[B3LYP-D4/C-PCM with no outer waters] [Ta(C2O4)3(H2O)2]- in aqueous media, dodecahedral, singlet, ligand bound by 6 carboxyl O; ligand, in any protonation state: oxalate: O-H bond length of the most positive H = 0.973 Å, zero-point energy = 346.1 kJ/mol, coordination number of Ta = 8
[B3LYP-D4/C-PCM with no outer waters] [Ni(C10H13N2O8)]- in aqueous media, distorted octahedral, triplet, ligand bound by 2 amine N and 4 carboxyl O, protonated at carboxyl O; ligand, in any protonation state: ethylenediaminetetraacetate: O-H bond length of the most positive H = 0.978 Å, zero-point energy = 658.0 kJ/mol, coordination number of Ni = 6
[B3LYP-D4/C-PCM with no outer waters] [WCl2(OH)3(H2O)]- in aqueous media, octahedral, S = 1: O-H bond length of the most positive H = 0.972 Å, zero-point energy = 174.6 kJ/mol, coordination number of W = 6
[B3LYP-D4/C-PCM with no outer waters] [Sc(H3SiO4)2(H2O)4]⁺ dissolved in water, octahedral, singlet, ligand bound by 2 O, protonated at O ×6; ligand, in any protonation state: silicate: O-H bond length of the most positive H = 0.971 Å, zero-point energy = 504.8 kJ/mol, coordination number of Sc = 6